When ordered Sr₀.₈Ba₀.₂S [I4/mmm, no. 139] is calculated with DFT-r2SCAN, the softest optical mode frequency at q = 0 (negative if unstable) is 48.09 1/cm, the lattice thermal conductivity (κxx + κyy + κzz)/3 at 300 K is 6.050 W/m·K, the lattice contribution to the thermal conductivity normal to the c axis at 300 K is 6.760 W/m·K and the isotopically pure lattice thermal conductivity κ_pure at 300 K, averaged over x, y and z is 6.082 W/m·K.